monoclinic SnBaS2 [P2_1/c]; r2SCAN; density: 4.48 g/cm³; energy above competing phases: -19 meV/atom; cohesive energy: 4.31 eV/atom [observed: density 4.65 g/cm³ (monoclinic, calculated from X-ray cell)]
tetragonal La4O5Te [I-4]; HSE06; computed band gap: 2.81 eV
cubic ordered CuI0.25Br0.75 [P-43m]; r2SCAN+rVV10; density: 5.53 g/cm³; cohesive energy: 3.07 eV/atom
monoclinic PtIBr [Cm]; r2SCAN+rVV10; energy of formation: -0.16 eV per atom
cubic HfMgF6 [Fm-3m]; an optimally tuned hybrid (PBE-based, with a spin-orbit correction); computed excess of the least direct gap over the band gap, by the optimally tuned hybrid: 0.00 eV
K3CuMn2Te4 [Cm]; r2SCAN; net moment: 0.00 μB per atom
triclinic RuScMg2O6 [P1]; r2SCAN; computed band gap: 1.25 eV
tetragonal Pd3Hf2 [P4/mmm]; r2SCAN; net moment: 0.00 μB per atom
LiCoGe2O6 [C2/c]; r2SCAN+U; density: 5.09 g/cm³; energy above competing phases: 92 meV/atom
trigonal Mg2SbI [P-3m1]; r2SCAN+rVV10; net moment: 0.00 μB per atom
ZrCo2Al5 [I4/mmm]; r2SCAN; volume: 14.3 Å³ per atom
hexagonal FeTiGe [P-62m]; r2SCAN; volume: 14.1 Å³ per atom
orthorhombic V2LiO5 [Cmcm]; r2SCAN+U; net moment: 0.00 μB per atom
rhombohedral K4S3 [R-3m]; r2SCAN+rVV10; volume: 29.9 Å³ per atom
hexagonal LaLiI2 [P6_3/mmc]; r2SCAN+rVV10; net moment: 0.00 μB per atom
monoclinic Bi2Au3K2Cs [C2/m]; r2SCAN+rVV10; density: 7.47 g/cm³; energy above competing phases: 35 meV/atom; cohesive energy: 2.80 eV/atom
orthorhombic Nb3Si [Cmmm]; r2SCAN; energy of formation: -0.22 eV per atom
orthorhombic ReI2Cl2 [Fdd2]; HSE06; computed band gap: 1.91 eV
VRuP [P-62m]; HSE06; computed band gap: 0.00 eV
hexagonal Fe3Ti2Si [P6_3/mmc]; r2SCAN; shear modulus: 112 GPa; Young's modulus: 274 GPa
cubic MoWBa2O6 [Fm-3m]; r2SCAN; net moment: 0.20 μB per atom
triclinic TiScCl6 [P-1], spin polarisation off; r2SCAN+rVV10; energy of formation: -2.15 eV per atom
orthorhombic ZnBa2P2 [Ibam]; HSE06; computed band gap: 1.21 eV
tetragonal copper(II) gallate [I4_1/amd]; r2SCAN+rVV10; net moment: 0.00 μB per atom
tetragonal Os4SrSi4 [P4_2/nmc]; r2SCAN; net moment: 0.00 μB per atom
trigonal ZrMnI6 [P-31c]; r2SCAN+U+rVV10; largest atomic moment: 4.61 μB; magnetisation: 0.00 T; lead of parallel spins over the best other order: -1 meV per magnetic atom
orthorhombic TiAgO2F [Pnma]; HSE06; computed band gap: 2.62 eV
tetragonal SnMnCs2Te4 [I-42m]; PBE; net moment: 0.00 μB per atom
rhombohedral AlMoB2O6 [R-3]; r2SCAN+U; bulk modulus: 210 GPa
Mn2CoGa [F-43m]; r2SCAN; density: 7.81 g/cm³; energy above competing phases: -16 meV/atom; cohesive energy: 3.72 eV/atom; states at Fermi level: 0.39 per eV per atom
tetragonal Al2Tc [I4/mmm]; r2SCAN; density: 5.88 g/cm³; energy above competing phases: 69 meV/atom; cohesive energy: 4.94 eV/atom; states at Fermi level: 0.65 per eV per atom
trigonal Ti3PO2 [P-3m1]; r2SCAN; energy of formation: -1.96 eV per atom